formula  space group  system  method  remark  result
MgZnSiO4  Imma  -  r²SCAN  -  heat of formation -2.60 eV atom⁻¹
Ti3Nb2Ru2  R-3m  -  r²SCAN  -  heat of formation -0.46 eV atom⁻¹
TmAu3  I4/mmm  -  r2SCAN with the RPA's correction  -  RPA-corrected average energy of a set of vacancies 1.02 eV
Ni3SnGe  R-3m, No. 166  -  r²SCAN  -  heat of formation -0.22 eV atom⁻¹
KTi4GeO2Te2 (001) surface  P4mm, No. 99  -  r²SCAN  on the K side of (001), nearest to Ge and K  E_ads(dissociated H2, adjacent fragments, r2SCAN) 0.52 eV
Ti8C2N3  C2/m  -  r²SCAN  -  volume per atom 11.8 Å³/atom
La2O(CO3)2 (100) surface  P4_2/m, No. 84  -  r2SCAN+rVV10  -  E_vac − E_VBM 6.56 eV
NiGeO3  R-3  -  HSE  -  calculated E_gap 4.76 eV
Tm2CS  R-3m  -  r2SCAN+rVV10  -  calculated density 8.98 g/cm³; energy relative to competing phases -89 meV per atom
K12BaY13BiS25  P1  -  HSE  -  calculated E_gap 1.81 eV
Hf2Al4Si2C7  R-3m, No. 166  isolated Cu solute atom  r²SCAN  -  enthalpy of solution of Cu 1.39 eV; solution energy of Cu at the solubility limit 1.55 eV; Cu solute misfit volume ΔV 5.6 Å3; solution enthalpy difference (at saturation minus from the element) 0.16 eV
Hf4NbC4N  C2/m  -  r²SCAN  -  total magnetic moment per atom 0.00 μB/atom